DFT results

Within PBE0-D3(BJ)//ωB97X-D3(BJ), the gas-phase dissociative electron attachment e⁻ + Me2S → SMe + CH3⁻ (parent molecule: dimethyl sulfide) (remark: not checked against measurements) is found to have a thermochemical threshold at 0 K of 3.11 eV. A vacancy of O next to interstitial H in α-quartz SiO2 (P3221) (charge +1, C1 symmetry, local vibrational mode: the highest of 2 found about its light atoms, mainly a stretch of Si-H) was studied in r2SCAN (remark: further local modes may be missing), where its anharmonic fundamental frequency in the independent-mode approximation equals 2248 cm⁻¹, its anharmonic first-overtone frequency equals 4435 cm⁻¹, its anharmonically corrected fundamental band position after H-to-D exchange equals 1630 cm⁻¹, its frequency ratio r = ω_H/ωD including anharmonicity equals 1.379 and its relative anharmonic correction to the harmonic frequency equals -2.7 %. Within HSE06-D3(BJ)//r2SCAN+rVV10, a full inhibitor layer of (3-aminopropyl)triethoxysilane (bound by APTES + OH* → SiC9H22NO3* + H2O) on a-Al₂O₃ with an OH site density of 7.2 sites/nm² (grafting density 2.7 molecules/nm², 1.11 nm² simulation cell) (remark: r2SCAN+rVV10 missed its lab check on layers' densities and losses; another form of the layer is likelier; one patch of a glass that a learned potential made; some protons have moved; the full layer is unfavourable at 200 °C and 100 Pa; the slab has a lower form) is found to have a reaction energy per molecule, averaged over the layer of -0.58 eV and a ΔE for re-adding the most weakly bound molecule to the layer of -0.24 eV. a two-atom system of uncharged Sr and Sb in free space (lowest electronic state found, relative to the separated-atom limit) was studied in scalar-relativistic CCSD(T) (remark: not checked against measurements), where its E_int at R = 0.4 Å equals 5392.7 eV, its E_int at R = 0.45 Å equals 3829.1 eV, its E_int at R = 0.5 Å equals 2816.5 eV, its E_int at R = 0.6 Å equals 1635.3 eV, its E_int at R = 0.7 Å equals 985.3 eV and its E_int at R = 0.8 Å equals 595.7 eV.